Computed values

MgSc$_{2}$CSb (space group P4/mmm) by SevenNet-0 (machine-learned potential) → bulk modulus 92 GPa
TaNi (space group P4/mmm) by WC → bulk modulus 244 GPa
Zr$_{6}$PtIn (space group Pm$\bar{3}$) by HSE06 → bulk modulus 115 GPa
TiMo$_{2}$ (space group Cmcm) by PBEsol → bulk modulus 217 GPa